compound  case  functional  remark  result
amorphous phase of In-Ga-Zn-O with 1:2:1 cation stoichiometry  Ga atom (bonded to 4 O; 2.46 Å from the defect) at an O vacancy holding two H (charge +2; as one H on metal and a hydroxyl; the missing O was bonded to 2 Ga and 1 Zn; nearest metals Ga at 1.6 Å, Zn at 2.7 Å, Ga at 2.8 Å, Ga at 2.8 Å and Ga at 3.1 Å)  HSE06 on r2SCAN geometries  such values missed their lab check; a learned potential made the glass; the sign means little, as η is near 1  nuclear quadrupole coupling constant C_Q of ⁷¹Ga -22.4 MHz
amorphous Ga-Zn mixed oxide with a molar Ga-to-Zn ratio of 2:1  Ga atom (bonded to 4 O; 3.43 Å from the defect) at an O vacancy holding one H (charge -1; as H on metal; the missing O was bonded to 3 Ga; nearest metals Ga at 1.6 Å, Ga at 1.7 Å, Ga at 2.2 Å, Zn at 3.3 Å and Ga at 3.5 Å)  HSE06 on r2SCAN geometries  such values missed their lab check; a learned potential made the glass; metals trap two of the electrons  nuclear quadrupole coupling constant C_Q of ⁷¹Ga 20.9 MHz
amorphous In-Ga-Zn oxide (In:Ga:Zn = 1:3:2)  Ga atom (bonded to 4 O; 3.52 Å from the defect) at an O vacancy with one H 3.6 Å away (charge -1; as H on metal; the missing O was bonded to 1 Ga and 3 Zn; the metals nearest to the vacant site are Zn at 1.2 Å, Ga at 1.6 Å, Zn at 2.4 Å, Ga at 3.0 Å and Ga at 3.5 Å)  LAK on r2SCAN geometries  such values missed their lab check; a learned potential made the glass; metals trap two of the electrons, and in HSE06 such forms are almost never as stable as charge +1  nuclear quadrupole coupling constant C_Q of ⁷¹Ga 20.6 MHz
amorphous Ga-Zn oxide (Ga:Zn = 1:1)  Ga atom (bonded to 4 O at 1.83 to 1.88 Å) (the lower in coupling of 2 such), defect-free, quenched sample 3  HSE06 on r2SCAN geometries  such values missed their lab check; a learned potential made the glass  nuclear quadrupole coupling constant C_Q of ⁷¹Ga 10.9 MHz
amorphous Ga-Zn mixed oxide with a molar Ga-to-Zn ratio of 5:1  Ga atom (bonded to 5 O; 2.82 Å from the defect) at interstitial H (charge -1; as a hydroxyl; nearest metals Zn at 2.5 Å, Ga at 2.5 Å, Ga at 2.5 Å, Ga at 2.6 Å and Ga at 2.8 Å)  LAK on r2SCAN geometries  such values missed their lab check; a learned potential made the glass; metals trap two of the electrons; includes a lasting rearrangement of the glass  nuclear quadrupole coupling constant C_Q of ⁷¹Ga -16.3 MHz
a-Ga2O3  Ga atom (bonded to 5 O; 3.68 Å from the defect) at interstitial H (charge -1; as H on metal; nearest metals Ga at 1.6 Å, Ga at 2.0 Å, Ga at 2.7 Å, Ga at 2.9 Å and Ga at 2.9 Å)  LAK on r2SCAN geometries  such values missed their lab check; a learned potential made the glass; usually not the lowest form at this charge  nuclear quadrupole coupling constant C_Q of ⁷¹Ga 5.3 MHz
amorphous In-Ga mixed oxide with a molar In-to-Ga ratio of 1:2  Ga atom (bonded to 4 O; 3.29 Å from the defect) at an O vacancy (charge 0; the missing O was bonded to 1 In and 2 Ga; nearest metals Ga at 1.5 Å, In at 1.5 Å, Ga at 2.5 Å, Ga at 3.3 Å and In at 3.4 Å)  DFT (r2SCAN)  such values missed their lab check; a learned potential made the glass  nuclear quadrupole coupling constant C_Q of ⁷¹Ga 12.3 MHz; EFG asymmetry parameter η 0.78
amorphous In-Ga-Zn oxide (In:Ga:Zn = 1:4:1)  Ga atom (with a share of the trapped electrons; neighbours O at 1.93, 1.94 and 1.94 Å; nearest metal Ga at 2.42 Å; 5.1 Å from the defect) at an O vacancy holding one H (charge -1; as H on metal; the missing O was bonded to 2 Ga; nearest metals Ga at 1.9 Å, Ga at 2.3 Å, Zn at 2.6 Å, Ga at 2.9 Å and Zn at 3.0 Å)  DFT (r2SCAN)  such values missed their lab check; a learned potential made the glass; metals trap two of the electrons, and in HSE06 such forms are almost never as stable as charge +1; the sign means little, as η is near 1  nuclear quadrupole coupling constant C_Q of ⁷¹Ga -30.6 MHz; EFG asymmetry parameter η 0.97